Q: What does HSEsol give for Ag3BrI2 [Imm2]?
A: The electron effective mass m* is 0.22 m0.

Q: What does PBEsol give for rocksaline MgWN2 (remark: doubtful)?
A: The electron effective mass m* is 0.46 m0.

Task: estimate the PBEsol result for yttrium niobate [P2/c, #13].
Answer: electron effective mass m* 1.83 m0

Q: What does PBEsol give for CsRbCdNiF6 [F-43m, #216] (remark: not the ground state)?
A: The electron effective mass m* is 1.33 m0.

Q: What does r2SCAN give for Pb2CdSSe2 [Imm2, #44] (remark: doubtful)?
A: The electron effective mass m* is 0.23 m0.

Q: What does PBEsol give for KLi2AcBi2 [P-3m1, #164]?
A: The electron effective mass m* is 0.60 m0.

Task: estimate the PBEsol+D3(BJ) result for ordered AlP0.5As0.25Sb0.25 [P3m1, #156] (remark: doubtful).
Answer: electron effective mass m* 0.36 m0

Q: What does PBEsol give for MgHg2Te3 [Cc] (remark: doubtful: the gap is so narrow that the bands may be inverted)?
A: The electron effective mass m* is 0.03 m0.